Computed values

GFN1-xTB (tight binding) gives orthorhombic WMo₂ReS₈ [Pmm2, orthorhombic] (remark: doubtful: it relaxed to a cell whose proportions differ from the given one's by over 8%) a V/N of 17.4 Å³ per atom.

PET-OMat-S (machine-learned potential) predicts that Ca2SbTaO6 [I4/m] (at 4 GPa) has a V/N of 13.6 Å³ per atom.

WC gives CdZn5O6 [P3m1] (at 16 GPa) a V/N of 11.4 Å³ per atom.

PET-OMat-S (machine-learned potential) predicts that Ge5Si [P3m1] (at 1 GPa) has a V/N of 22.9 Å³ per atom.